Calculated properties

Crystal & Space group & Functional & ε′(633 nm) & Imaginary permittivity ε″ at 633 nm \\
\hline
Mg3Ga11 & Immm & r2SCAN & -39 & 40 \\